{"compound": "ordered Al0.5Ga0.5InO3", "space_group": "No. 146", "method": "GW (G0W0@PBE)", "computed band gap E_g [eV]": 3.78}